Cu₄Zn₂SnGeSeS₃Te₄ (Cm) by HSE (remark: doubtful: it includes the strain energy of another functional's geometry) → energy of mixing from Cu4Zn2Sn2SeS3Te4 and Cu4Zn2Ge2SeS3Te4 in the Cm structure 5.178 meV/atom